First-principles data

Crystal  Symmetry  System  Theory  Remark  Result
quartz (silicon dioxide)  P3221  F–Hf defect pair (F_i–Hf_Si), net spin 0 μB at charge +1 and 1 μB at charge 0, in a metastable form at charge 0  DD-r2SCAN  it has rearranged away from the named sites; the same atoms are lower as another defect; a lower electronic state was found; such values missed their lab check  relaxation energy in charge state +1, from the equilibrium geometry of charge state 0 3.49 eV; relaxation energy in charge state 0, from the equilibrium geometry of charge state +1 7.72 eV
amorphous InGaZnO_x (In/Ga/Zn molar ratio 1/3/6)  -  Zn atom (neighbours O at 1.93, 2.00 and 2.01 Å; H at 1.64 Å; nearest metal Zn at 2.93 Å; 1.64 Å from the defect) at an O vacancy holding one H (charge +1; as H on metal; the missing O was bonded to 4 Zn; nearest metals Zn at 1.8 Å, Zn at 2.1 Å, Zn at 2.7 Å, Zn at 2.8 Å and Ga at 3.5 Å)  r2SCAN meta-GGA  not checked against measurements; a learned potential made the glass; without the cell's charged background, about 0.2 eV higher per unit of positive charge; with the core hole its sign may differ  initial-state ΔBE(Zn 1s) vs. the Zn mean in the defect-free film 0.61 eV; initial-state Zn 1s core-level binding energy shift relative to the same atom in the defect-free structure 0.78 eV
Zn diffusion along the coincidence interface of Ru(0001) with O-terminated α-quartz SiO2(0001)  -  matched at 13:4 surface cells, rotated by 13.9°, SiO2 strained by -0.9% and -0.9%  RPBE  the same calculation in r2SCAN missed its lab check; an idealized interface; metastable, as the host can rebuild around the defect  segregation energy from the energetically most favorable site in bulk ruthenium (negative if exothermic) -1.13 eV
CaF2  Fm-3m  interstitial Co  r2SCAN with HSE06 band edges  a lower state may be missing; the carriers may be the host's own; a charge may not be stable; a further charge may be stable  q_max (stable charge states) 3 e
decomposition of surface-bound SiH3Cl to surface-bound SiH3 and Cl on Si-terminated CoSi2(111) bearing an Cl precoverage of 9.9 per nm²  -  1.12 nm² cell  RPBE//rev-vdW-DF2  the surface itself rearranges; the layer has a lower arrangement that the search missed; the saddle has no imaginary mode on a rigid slab; the layer rearranges into a higher form than its reference, and a lower one may exist; may include a further rebuilding of the surface; DFT didn't follow the whole path; the reactant is unbound in this method, so this means little  ETS − EIS, with the adsorbed reactant as initial state 5.19 eV
amorphous InGaZnO_x (In/Ga/Zn molar ratio 1/3/2)  -  O atom (bonded to 3 Ga and 1 Zn; 2.98 Å from the defect) at an O vacancy holding two H (charge 0; as two H on metals; the missing O was bonded to 1 Ga and 3 Zn; nearest metals Zn at 1.7 Å, Zn at 2.0 Å, Ga at 2.3 Å, Zn at 2.9 Å and Ga at 3.2 Å)  LAK on r2SCAN geometries  such values missed their lab check; a learned potential made the glass; the sign means little, as η is near 1  ¹⁷O quadrupolar coupling constant C_Q 2.53 MHz
4H-SiC  P63mc  Mg on Si's site next to Ti on Si's site, 4H polytype, charge -1, spin 1/2, on the quasi-cubic site of Si and the quasi-cubic site of Si, about C1 symmetry, nucleus: C with 4 Si at 1.88 to 1.90 Å, 2.86 Å from the atom with the most spin  HSE06 hybrid DFT  -  ¹³C hyperfine tensor eigenvalue with the smallest absolute value 8.36 MHz; principal ¹³C hyperfine coupling constant of intermediate magnitude 8.49 MHz; A(¹³C) principal value (largest in magnitude) 29.9 MHz; core spin-polarisation contribution to the ¹³C Fermi contact term -7.73 MHz
gallium zinc oxide (amorphous, 2 Ga per 1 Zn)  -  Zn atom (bonded to 4 O; 3.36 Å from the defect) at an O vacancy with one H 3.4 Å away (charge +1; as H on metal; the missing O was bonded to 2 Ga and 1 Zn; the metals nearest to the vacant site are Ga at 1.7 Å, Ga at 2.0 Å, Zn at 2.1 Å, Ga at 3.3 Å and Zn at 3.4 Å)  r2SCAN meta-GGA  such values missed their lab check; a learned potential made the glass  QCC C_Q for Zn-67 -26.5 MHz; electric-field-gradient (EFG) asymmetry η 0.31